Simulation summary

transition-state theory on HSE06-D3(BJ)//r²SCAN+rVV10 predicts that the etch step Cl2(g) → Cl (on a further Si) + Cl (on its neighbour Si), with the surface's Si-Si and Si-Si and Si-H parted (the first reaction of Cl2 near the Si-Si back bond of (*Si)3SiH) on Si(111) with every top Si atom bearing a single H (simulation cell with a 1.15 nm² cross-section parallel to the surface) (remark: r2SCAN+rVV10 missed its lab check on barriers; another bond may react more easily; its electronic state is in doubt) has a common logarithm of the reaction frequency per free site in s⁻¹ at 25 °C, gas supplied at 1 Torr of -8.6, a common logarithm of the reaction frequency per free site in s⁻¹ at 250 °C, gas supplied at 1 Torr of -3.9, a common logarithm of the reaction frequency per free site in s⁻¹ at 600 °C, gas supplied at 1 Torr of -1.2, a log10 of the rate constant (s⁻¹) from the adsorbed state at 25 °C of -2.1 and a log10 of the rate constant (s⁻¹) from the adsorbed state at 250 °C of 4.0.

transition-state theory on HSE06-D3(BJ)//r²SCAN+rVV10 with a ωB97M-V cluster correction predicts that the etch step (*CH2)SiF2(CH3) + H2O(g) → *CH3 + SiF2(CH3)(OH)(g) (H2O breaking the last Si-C back bond) on α-cristobalite SiO2(101) with 4.9 single silanols per nm² (1.63 nm² cell) (remark: r2SCAN+rVV10 missed its lab check on barriers) has a decadic logarithm of the barrier-crossing frequency per vacant site in s⁻¹ from the gas at 1 Torr and 25 °C of -27.3, a decadic logarithm of the barrier-crossing frequency per vacant site in s⁻¹ from the gas at 1 Torr and 250 °C of -15.0, a decadic logarithm of the barrier-crossing frequency per vacant site in s⁻¹ from the gas at 1 Torr and 600 °C of -8.3, a log10 of the rate constant in s⁻¹ for reaction from the adsorbed state at 25 °C of -27.0, a log10 of the rate constant in s⁻¹ for reaction from the adsorbed state at 250 °C of -10.2 and a log10 of the rate constant in s⁻¹ for reaction from the adsorbed state at 600 °C of -1.3.